Simulation summary

| formula | system | functional | remark | result |
|---|---|---|---|---|
| gas-phase reaction Hf(MeCp)I3 → Hf(MeCp)I2 + I | - | a collision-limit estimate on ωB97M(2)//PBE0-D3(BJ) | not checked against measurements | upper-bound log10 k(p→∞) at 200 °C, with k in s⁻¹ -20.7; upper-bound log10 k(p→∞) at 300 °C, with k in s⁻¹ -14.1; upper-bound log10 k(p→∞) at 400 °C, with k in s⁻¹ -9.4 |
| CCHC(ads) on Ru(10-11) | - | r2SCAN+rVV10//rev-vdW-DF2 | the same calculation in rev-vdW-DF2 missed its lab check | formation energy referenced to gas-phase CH<sub>4</sub> and H<sub>2</sub> 3.10 eV |
| interstitial H near the Al<sub>2</sub>O<sub>3</sub>/GaN(0001) interface | amorphous Al<sub>2</sub>O<sub>3</sub> side of interface 2, 4.6 Å in, GaN N face (000-1), bonds to 1 O when q = +1, to 1 Al when q = -1 | TASK | one site in one model; one charge is only metastable; its depth differs with its charge; the same calculation in HSE06 missed its lab check | (+1/0) charge transition level above the VBM of GaN 4.06 eV |
| a-In–Ga–Zn–O with cation ratio In:Ga:Zn = 3:1:1 | O atom (bonded to 3 In at 2.06 to 2.17 Å), melt-quench model no. 1, without defects | LAK on r2SCAN geometries | such values missed their lab check; a learned potential made the glass | ¹⁷O NMR quadrupolar coupling parameter C_Q 5.81 MHz |